crystal	space group	functional	calculated energy band gap [eV]
Na2HfBrI5	I4mm	r²SCAN+SOC	2.10